Task: estimate the r2SCAN+rVV10 result for 2H-NbSe2 (space group P63/mmc).
Answer: enthalpy of formation -1.01 eV per atom

Task: estimate the r2SCAN result for the random-alloy phase of SrAgxCu1−xSF (x = 0.233) (space group P4/nmm).
Answer: enthalpy of formation -2.29 eV per atom